Simulation summary

orthorhombic Hf2Nb2CN3 [Pmmm]
functional: PET-OMAD-S (machine-learned potential)
lowest optical phonon frequency at Γ (imaginary shown as negative): 98.92 cm⁻¹

CsKScBiTe4 [P2/m]
functional: DFT (PBEsol)
lowest optical phonon frequency at Γ (imaginary shown as negative): 32.33 cm⁻¹
relative permittivity εr (electronic contribution, averaged over directions): 9.879
orientationally averaged refractive index in the long-wavelength limit: 3.143